{"compound": "HfSn3Se8", "space_group": "P-4m2", "method": "r2SCAN+rVV10", "calculated bandgap energy [eV]": 0.00}
{"compound": "ordered Mg0.75Zn0.25O", "space_group": "Pm-3m", "method": "GW (G₀W₀@PBEsol)", "calculated bandgap energy [eV]": 4.49}
{"compound": "InAu7O4", "space_group": "C2/m", "system": "+3% biaxial strain in the (100) plane, other dimensions held", "method": "HSE06@PBE", "calculated bandgap energy [eV]": 1.35}
{"compound": "Ga3AlN4", "space_group": "Cm", "system": "+2% biaxial strain in the (100) plane", "experiment": "Al0.25Ga0.75N (alloy): optical gap 4.2 eV (film, nanostructure, 10 K, approximate absorption edge, waveguide layer in GaN quantum dot heterostructure, photoluminescence excitation)", "method": "HSE06@PBE", "calculated bandgap energy [eV]": 3.16}
{"compound": "Pb3SnRu2O9", "space_group": "P4/mmm", "system": "+1% biaxial strain in the (100) plane", "method": "GGA-PBEsol", "calculated bandgap energy [eV]": 0.00}
{"compound": "KAlMo2O8 (potassium aluminum molybdate)", "space_group": "P-3m1", "method": "HSE06@PBE", "calculated bandgap energy [eV]": 5.67}
{"compound": "2H delafossite AuAlO2", "method": "HSE06@PBE", "calculated bandgap energy [eV]": 1.54}
{"compound": "WSnHfSe6", "space_group": "P3m1", "method": "HSE06", "calculated bandgap energy [eV]": 0.00}
{"compound": "Cs2PtSi2", "space_group": "P-3m1", "method": "GGA-PBE", "calculated bandgap energy [eV]": 0.40}
{"compound": "zincblende cadmium telluride", "system": "+3% shear strain between [110] and [001]", "experiment": "unstrained CdTe (F-43m): band gap 1.49 eV (300 K)", "method": "LDA", "calculated bandgap energy [eV]": 0.60}
{"compound": "Li2VGaO4", "space_group": "P2/m", "system": "on the lattice of Li2VAlO4", "method": "GGA-PBE", "calculated bandgap energy [eV]": 0.00}
{"compound": "La2O2Se (lanthanum oxyselenide)", "space_group": "P-3m1", "method": "GGA-PBEsol", "calculated bandgap energy [eV]": 2.35}
{"compound": "PbZrO3", "space_group": "Amm2", "method": "HSE06@PBE", "calculated bandgap energy [eV]": 3.68}
{"compound": "GaCl3 (gallium trichloride)", "system": "atomically thin sheet", "method": "HSEsol", "calculated bandgap energy [eV]": 5.46}
{"compound": "BaCaF4", "space_group": "P4/mmm", "system": "+3% biaxial strain in the (001) plane, other dimensions held", "method": "HSE06@PBE", "calculated bandgap energy [eV]": 8.22}
{"compound": "cubic boron arsenide", "space_group": "F-43m", "system": "+0.5% biaxial strain in the (001) plane", "experiment": "unstrained BAs (cubic, F-43m): band gap 1.81 eV", "method": "LDA", "calculated bandgap energy [eV]": 1.13}